Calculated properties

r2SCAN+D3(BJ) run on V-Ru compound V2Ru (P-3m1, no. 164), (11-20) slab, film thickness 10.3 Å finished: E_vac − E_F = 4.54 eV
r2SCAN+rVV10 run on ScIn4N5 (Cm), neutral In vacancy (site 4 of 4), 30-atom cell finished: total spin magnetic moment of the cell = 3 Bohr magnetons, maximum local spin moment = 0.727 Bohr magnetons
r2SCAN run on ZrTiPt2Si2 (R3m) finished: computed direct band gap = 1.601 eV
OFR2 run on Co-Pd-Pt compound CoPdPt7 (Fmm2, no. 42) finished: net magnetic moment μ = 0.39 μB/atom
PBEsol run on Y-Sc-Cu compound YScCu (I4mm, no. 107) finished: lowest optical phonon frequency at Γ (imaginary shown as negative) = 112.8 1/cm
PBEsol run on Sr-Pt-In compound SrPt2In3 (Cmcm, no. 63), (110) slab, film thickness 6.7 Å finished: surface energy σ = 0.78 J/m²
PBEsol run on palladium nickel antimonide Pd3NiSb8 (R-3, no. 148), neutral antisite antimony on the palladium sublattice (Sb_Pd), 24-atom simulation cell finished: N(E) within ~0.4 eV of E_F = 0.398 states/eV per atom
PBEsol run on CuRhF6 (R-3) finished: maximum local spin moment = 0.775 Bohr magnetons
HSE06 run on Mg-Sc-Zn compound MgSc2Zn (P4/mmm, no. 123), neutral antisite zinc on the scandium sublattice (Zn_Sc), 32-atom supercell, elemental reference states (remark: doubtful: it includes the strain energy of another functional's geometry) finished: energy of formation = 0.55 eV
HSE06 run on titanium tin platinum selenide TiSn2PtSe8 (P1, no. 1), neutral tin vacancy (V_Sn) (site 2 of 2), 24-atom simulation cell finished: N(E) within ~0.4 eV of E_F = 0.102 states/eV per atom
mBJ run on Pb2Mg2As2O8ClF (C2) finished: electron effective mass m* = 1.68 m_e
PBEsol run on Co (P6/mmm, no. 191), (10-11) slab, film thickness 9.8 Å finished: E_vac − E_F = 5.03 eV [experimental value: Co (P63/mmc): work function 4.97 eV (measured in UHV)]